(10-10)-oriented hexagonal ordered Mg0.5Zn0.5Se surface (P63mc), 10.8 Å film; DFT-PBE; calculated smallest direct gap: 1.432 eV
monoclinic ordered WS0.5Se1.5 (P2/m); rev-vdW-DF2; calculated smallest direct gap: 1.131 eV
InSbTe2Se, sheet; DFT-HSE06 (remark: doubtful); ionization potential: 5.1 eV
orthorhombic ordered Ge0.5Si0.5O2 (C2221), neutral missing silicon atom, 24-atom cell, from the pure elements; DFT-PBEsol; formation energy: 14.6 eV
orthorhombic ordered Mg0.75Zn0.25F2 (Pmmm), aluminum incorporated on the magnesium sublattice (site 3 of 3), 1 in 9; DFT-HSE06 (remark: doubtful); net spin moment of the cell: 0.000 μB; largest spin moment on one atom: 0.000 μB
orthorhombic RuSe2 (ruthenium diselenide) (Pnnm), iodine incorporated on the selenium sublattice, 6.25% I; rev-vdW-DF2 (remark: doubtful: the moment doesn't fit the electron count, so bands are partly filled on this k-mesh); net spin moment of the cell: 0.686 μB; largest spin moment on one atom: 0.106 μB
(010)-oriented monoclinic CSi2N4 surface (P21/m), 5.5 Å film; non-SCC DFTB (tight binding); surface energy: 0.4 J/m²
CoFe, film with its surfaces parallel to the (010) planes, about 10 Å thick ({110} on the underlying cubic axes), with Ti for the outermost Fe; DFT-PBEsol (remark: doubtful); work function: 3.9 eV